[RPBE on r2SCAN+rVV10 geometries] Au adatom on freestanding O-doped divacancy graphene with 4 O atoms substituted at the vacancy edge (remark: not checked against measurements): barrier to pass through the sheet from where it lands = 2.09 eV
[HSE06+rVV10 on r2SCAN+rVV10 geometries] single Ni atom on freestanding pristine monolayer 1T-PtS2 (remark: not checked against measurements; may not be converged): barrier to pass through the sheet from where it lands = 1.87 eV
[rev-vdW-DF2 on r2SCAN+rVV10 geometries] single W adatom on suspended single-layer 1H-MoS2 containing one S vacancy in its upper face, at 4% biaxial tension (remark: not checked against measurements): barrier to pass through the sheet from where it lands (from above) = 2.12 eV, barrier to pass through the sheet from where it lands (from below) = 2.12 eV
[r2SCAN+rVV10] lone copper adatom on suspended monolayer graphene with a subnanometre one-ring pore (six C atoms removed) whose 6 edge atoms are each capped by one hydrogen atom (remark: not checked against measurements; the top is a crossing of two electronic states): barrier to pass through the sheet from where it lands = 0.95 eV
[r2SCAN+rVV10 on rev-vdW-DF2 geometries] single rhodium adatom on suspended monolayer NbS2 (1H polytype) without defects (remark: not checked against measurements; noisy, as this method makes the sheet falsely magnetic): barrier to pass through the sheet from where it lands = 2.37 eV, barrier to pass through the sheet from its deepest site = 3.04 eV
[HSE06+rVV10 on r2SCAN+rVV10 geometries] one Ta atom on free-standing monolayer h-BN with a 21.8° tilt boundary of pentagons and heptagons, with N-N bonds (remark: not checked against measurements; a trap on the path costs more to leave; from below, a trap on the path costs more to leave): barrier to pass through the sheet from where it lands (from above) = 1.09 eV, barrier to pass through the sheet from where it lands (from below) = 1.24 eV
[rev-vdW-DF2 on r2SCAN+rVV10 geometries] one Ru atom on free-standing monolayer 1H-WS2 with two neighbouring empty S columns (remark: not checked against measurements; assumes that the spin changes freely; leaving the opening costs more): barrier to pass through the sheet from where it lands = 1.68 eV
[HSE06+rVV10 on r2SCAN+rVV10 geometries] one Sn atom on suspended single-layer 1H-MoS2 with two vertically aligned S vacancies, one per face (remark: not checked against measurements; the top is a crossing of two electronic states; assumes that the spin changes freely): barrier to pass through the sheet from where it lands = 3.24 eV
[r2SCAN+rVV10] single Cu adatom on suspended single-layer 1H-MoS2 containing one S vacancy in its upper face, at 4% biaxial tension (remark: not checked against measurements; the top is a crossing of two electronic states; from below, a trap on the path costs more to leave): barrier to pass through the sheet from where it lands (from above) = 2.51 eV, barrier to pass through the sheet from where it lands (from below) = 1.67 eV
[RPBE on r2SCAN+rVV10 geometries] one Ti atom on free-standing monolayer 1T-ZrS2 with one S vacancy in the upper face (remark: not checked against measurements; may not be converged; a trap on the path costs more to leave; from below, a trap on the path costs more to leave): barrier to pass through the sheet from where it lands (from above) = 0.76 eV, barrier to pass through the sheet from where it lands (from below) = 1.68 eV
[rev-vdW-DF2 on r2SCAN+rVV10 geometries] Mo adatom on free-standing single-layer 1T-PtSe2 with a V_Pt monovacancy (remark: not checked against measurements; a trap on the path costs more to leave; leaving the opening costs more): barrier to pass through the sheet from where it lands (from above) = 0.15 eV, barrier to pass through the sheet from where it lands (from below) = 3.02 eV
[HSE06+rVV10 on r2SCAN+rVV10 geometries] Bi adatom on free-standing single-layer 1H-MoS2 with a 21.8° tilt boundary of 5- and 7-fold rings containing S-S bonds (remark: not checked against measurements; assumes that the spin changes freely): barrier to pass through the sheet from where it lands = 2.06 eV